[HSE06 (partly with r2SCAN force constants) + T-matrix and Boltzmann transport] 3C-silicon carbide, Zn dopant on a C site (Zn_C), charge state +4, Zn relaxed off-center, resembling an interstitial–vacancy pair, free-carrier scattering neglected (remark: the same calculation in r2SCAN missed its lab check on dopants that give free carriers; the defect's scattering is probably a little low; may not be converged in the phonon mesh; rough, as it's largely extrapolated to long waves; from a small supercell, whose images affect the defect strongly): phonon thermal conductivity at 300 K and a defect density of 1 × 10²¹ cm⁻³ = 60.3 W/(m·K)